With HSE06, we obtain for VRhCoZn (I4̄m2) (at 20 GPa) (remark: without LO-TO splitting) a highest-frequency Γ mode without LO–TO splitting of 295 cm^-1.